Q: What does r²SCAN with HSE06 band edges give for Rh_In in rhombohedral IGZO (space group R3m, rhombohedral) (dopant-favourable growth limit, (Δμ_Rh, Δμ_In) = (-0.73, -2.98) eV with respect to the elements) (remark: not checked against measurements)?
A: The formation energy with Fermi level at valence band top (charge +2) is -1.66 eV, the formation energy with Fermi level at valence band top (charge +1) is -1.11 eV, the formation energy with Fermi level at valence band top (charge 0) is 0.25 eV and the formation energy with Fermi level in mid gap is 0.25 eV.

Q: What does r²SCAN with HSE06 band edges give for interstitial B in Si2ON2 (space group Cmc21) (in the growth that favours it most, with chemical potentials relative to the elements of -0.45 eV for B) (remark: a lower state may be missing; an unsure finite-size correction; not checked against measurements)?
A: The formation energy with Fermi level at valence band top (charge +3) is -0.63 eV and the formation energy with Fermi level at valence band top (charge -3) is 20.10 eV.

Task: estimate the r²SCAN+rVV10 with HSE06 band edges result for Si on As's site in α-As2Te3 (space group C2/m) (on the 4i site with 6 Te neighbours at a mean 2.87 Å, in the growth that favours it most, with chemical potentials relative to the elements of -0.28 eV for Si and -0.02 eV for As) (remark: not checked against measurements).
Answer: formation energy with Fermi level at valence band top (charge +1) 0.20 eV, formation energy with Fermi level at valence band top (charge 0) 0.61 eV, formation energy with Fermi level at valence band top (charge -1) 1.10 eV and formation energy with Fermi level in mid gap 0.58 eV

Q: What does r²SCAN with HSE06 band edges give for interstitial P in bixbyite In2O3 (space group Ia-3) (in the growth that favours it most, with chemical potentials relative to the elements of -1.35 eV for P) (remark: a lower state may be missing; an unsure finite-size correction; not checked against measurements)?
A: The formation energy with Fermi level at valence band top (charge +5) is -7.86 eV, the formation energy with Fermi level at valence band top (charge +4) is -5.78 eV, the formation energy with Fermi level at valence band top (charge +3) is -3.84 eV and the formation energy with Fermi level in mid gap is -1.35 eV.